First-principles data

BaCaZnP2 in Cmc21
functional: r2SCAN+rVV10
mean phonon frequency (Ba): 86 cm-1
mean phonon frequency (Ca): 194 cm-1
mean phonon frequency (Zn): 131 cm-1
mean phonon frequency (P): 234 cm-1

Ag2CO3 in No. 11, 1s core orbital of carbon, reference: graphite, in space group 194
functional: r²SCAN
binding energy from the valence band top: 288.42 eV
binding energy shift: 4.02 eV
initial state part of the shift: 2.89 eV
screening part of the shift: 1.12 eV